Calculated properties

Formula & Case & Method & Remark & Result \\
\hline
an N vacancy near the interface of Si3N4 on the polar faces of GaN & 3.3 Å into the GaN from interface 2, the N face, (000-1), of GaN against Si3N4, at a site bonded to 4 Ga & TASK & one site in one model; a metastable level in HSE06; the same calculation in HSE06 missed its lab check & thermodynamic charge-state transition energy (+3/+2) from the valence band top of GaN 0.18 eV; thermodynamic charge-state transition energy (+2/+1) from the valence band top of GaN 0.07 eV \\
O vacancy near the SiO$_2$/GaN interface, polar faces of GaN & 2.7 Å from the N-face GaN (000$\bar{1}$) interface (interface 2) into the amorphous SiO$_2$, bonded to 2 Si & TASK & one site in one model; a metastable level in HSE06; the same calculation in HSE06 missed its lab check & thermodynamic charge-state transition energy (+1/0) from the valence band top of GaN 2.09 eV \\
an N vacancy with added H near the interface of pseudomorphic Al0.25Ga0.75N on GaN(0001) & 1.6 Å into the GaN from interface 1, the Ga face, (0001), of GaN against Al0.25Ga0.75N & TASK & one site in one model; the passivant doesn't stay bonded at the defect; the same calculation in HSE06 missed its lab check & thermodynamic charge-state transition energy (+2/0) from the valence band top of GaN 1.87 eV \\
Ga vacancy near the interface of Al2O3 on GaN(0001) & in GaN, 6.1 Å from interface 1 (GaN (0001), Ga face, against Al$_2$O$_3$), 4 N neighbours & TASK & one site in one model; one charge is only metastable; the defect moves or rebonds away from this site; a broken-symmetry spin state; the same calculation in HSE06 missed its lab check & thermodynamic charge-state transition energy (+2/+1) from the valence band top of GaN -0.12 eV \\